Simulation summary

1. amorphous SiO2, one HF molecule, at one cell's bottleneck, in a ring of 8 Si and 8 O atoms, centred 2.17 Å from the nearest atom of the undisturbed glass, closest contact H to O 1.58 Å: r²SCAN on r²SCAN+rVV10 geometries (remark: not checked against measurements; a learned potential made the glass) Ea for permeation (highest transition state on the easiest route through the glass vs. the free gas) 0.09 eV, migration barrier from the lowest-energy site to the highest saddle point on the most favorable path through the glass 0.44 eV
2. amorphous InZnO_x (In/Zn = 1/1), In atom (bonded to 6 O; 2.72 Å from the defect) at an O vacancy (charge +2; the missing O was bonded to 4 In; nearest metals In at 2.1 Å, In at 2.3 Å, In at 2.6 Å, In at 2.7 Å and Zn at 3.0 Å): LAK on r²SCAN geometries (remark: such values missed their lab check, which had only other elements; a learned potential made the glass; includes a lasting rearrangement of the glass) ¹¹⁵In C_Q 197 MHz
3. the reaction SiF3N(CH3)2* → SiF2N(CH3)2* + F* on Si-terminated NiSi2(111): RPBE//rev-vdW-DF2 (remark: DFT didn't follow the whole path) ETS relative to the gas-phase reactant 1.25 eV
4. step in which adsorbed CH₃NCH₂ and adsorbed O react to give adsorbed CH₃NCH and adsorbed OH on Ru(0001): harmonic transition-state theory on optB88-vdW//rev-vdW-DF2 (remark: the same calculation in rev-vdW-DF2 missed its lab check on barriers) base-10 logarithm of the per-site forward rate constant in s⁻¹ at 200 °C and unit coverages -0.2, base-10 logarithm of the per-site forward rate constant in s⁻¹ at 300 °C and unit coverages 2.1, base-10 logarithm of the per-site forward rate constant in s⁻¹ at 400 °C and unit coverages 3.8, log10 of the reverse rate constant in s⁻¹ at 300 °C, per site at unit coverages 3.7
5. gas-phase dissociation RhCp(CO)(NCMe) → RhCp(CO) + MeCN, NCMe: acetonitrile: r²SCAN-D4//ωB97X-D3(BJ) (remark: not checked against measurements; a ground state's spin is unsure) dissociation energy at 0 K 1.52 eV
6. C (space group Fd3̄m), in tension along [100], other stresses relaxed: HSE06 on r²SCAN geometries (remark: the same calculation in r2SCAN missed its lab check) ideal tensile strength estimated at the r2SCAN peak strain 227.7 GPa
7. gas-phase dissociation Sn(OH)(Me-amd) → Sn(Me-amd) + OH, Me-amd: N,N'-dimethylacetamidinato: ωB97M-V//ωB97X-D3(BJ) (remark: not checked against measurements) dissociation energy at 0 K 3.94 eV
8. free-standing h-BN monolayer with an Ag adatom: hybrid DFT (HSE06) lowest-energy charge state for a mid-gap Fermi level 0.00 e, stable charge state, max. 1 e, lowest stable charge state -1 e
9. W (space group Im3̄m), (5 4 1̄) free surface, unreconstructed, vicinal to (110): RPBE on rescaled PBEsol geometries (remark: not checked against measurements) work function φ 4.47 eV
10. As1 Ga1, Y_Ga center, charge 0, atom: As with 3 Ga at 2.43 Å and 1 Y at 2.72 Å, 2.7 Å from the defect: DFT (r2SCAN) ground-state partial charge on arsenic from Bader analysis -0.96 e, Bader charge difference Δq of As (defective minus pristine crystal) -0.29 e
11. an O vacancy with added H near the interface of amorphous HfO2 on amorphous In3GaZn2O8, 6.4 Å into the amorphous In3GaZn2O8 from interface 1: hybrid DFT (HSE06) (remark: one site in one model; a lower structure may be missing; the passivant doesn't stay bonded at the defect; a nearby site is lower; a lower state of another sort isn't counted; not checked against measurements) energy required to remove the H atom to a free atom, with the Fermi level at the VBM of amorphous In₃GaZn₂O₈ 4.79 eV, binding energy Eb referenced to an isolated H atom, positive for a bound state, for the Fermi level at the middle of the amorphous In₃GaZn₂O₈ band gap 3.66 eV, binding energy Eb referenced to an isolated H atom, positive for a bound state, for the Fermi level at the conduction band minimum of amorphous In₃GaZn₂O₈ 2.53 eV
12. H at the Σ5 (210)[001] symmetric tilt grain boundary in fcc Ir, most stable interstitial site, one solute atom per 0.83 nm²: DFT (r2SCAN) (remark: this method missed its lab check) segregation energy relative to an interstitial site in bulk Ir (negative = favorable segregation) -0.90 eV